First-principles data

HfVS2Te2 in P2/m, monoclinic, two-dimensional structure, 1-layer slab / rev-vdW-DF2 / work function φ 5.24 eV
NiWP2 (10-10) surface in P6_3/mmc, hexagonal, film thickness 8.6 Å / r2SCAN / work function φ 5.08 eV
Au2In (101) surface in I4/mcm, tetragonal, film thickness 11.4 Å / r2SCAN+D3(BJ)-ATM / work function φ 4.60 eV
ordered Ba0.75Sr0.25 (001) surface in Cmcm, orthorhombic, film thickness 6.8 Å / HSE12s / work function φ 2.35 eV
Ni3Au2In2 (0001) surface in R-3m, rhombohedral, film thickness 20.0 Å / r2SCAN+rVV10 / work function φ 4.66 eV
Ir2Pt (0001) surface in P-3m1, trigonal, film thickness 20.0 Å / PBEsol / work function φ 5.74 eV
BaSrRhO3 (100) surface in C2/m, monoclinic, film thickness 19.6 Å / r2SCAN / work function φ 2.19 eV
CaPdIn2, film with its surfaces parallel to the (001) planes, ≈8-Å-thick layer / r2SCAN-L / work function φ 3.83 eV
YRhAl4Ge2 (11-20) surface in R-3m, rhombohedral, film thickness 10.2 Å / PBEsol / work function φ 4.23 eV
ZrAu3 (100) surface in Pmmn, orthorhombic, film thickness 12.0 Å / mBEEF / work function φ 4.77 eV
Cu2MoCl6 in R3, rhombohedral, two-dimensional structure, number of layers: 2 / r2SCAN+D3(BJ) / work function φ 6.02 eV
Zr3C2 (11-20) surface in R-3m, rhombohedral, film thickness 6.6 Å / HSE06 / work function φ 3.03 eV
Ni2AuCu (110) surface in P4mm, tetragonal, film thickness 3.8 Å / BEEF-vdW / work function φ 5.20 eV
Pd4Cu3In2 (010) surface in C2/m, monoclinic, film thickness 4.0 Å / r2SCAN / work function φ 4.70 eV
Ru2PtAl3 (101) surface in P4/mmm, tetragonal, film thickness 11.4 Å / HSE06 (remark: doubtful) / work function φ 3.87 eV
TaNb6 (100) surface in I4/mmm, tetragonal, film thickness 6.5 Å / HISS (remark: doubtful: the cells may differ in a second way, such as a distortion that only some of them made, so their differences needn't come from the stated change) / work function φ 3.63 eV
MgAg2Cu, film with its surfaces parallel to the (100) planes, ~10 Å slab cut parallel to the {110} planes of the tetragonal parent structure / HSE12s+SOC (remark: doubtful: the k-mesh, or the interpolation on it, may be too coarse) / work function φ 3.91 eV
Nb4W3Mo2 (10-10) surface in P-3m1, trigonal, film thickness 3.9 Å / r2SCAN / work function φ 4.09 eV
HfZr2Ga2 (100) surface in P4/mbm, tetragonal, film thickness 10.8 Å / HSE06 / work function φ 3.81 eV
Au4CuGa in Cmmm, (010) surface, 10.9 Å film / r2SCAN+D3(BJ)-ATM / work function φ 4.94 eV
zinc indium selenide (ZnIn2Se4), Cu_Zn in a sheet, on 1 of 4 sublattice sites / r2SCAN (remark: doubtful) / work function φ 6.51 eV
Ti3Ge in Cmcm, (100) surface, 9.0 Å film / HSE06 / work function φ 2.97 eV
Mg2LaAs2, (10-11) film, about 10 Å thick (on the ordered crystal's own axes), with P for the outermost As / r2SCAN-L / work function φ 4.27 eV
TiNbMo4Ru2 in R-3m, (11-20) surface, 4.4 Å film / r2SCAN / work function φ 4.39 eV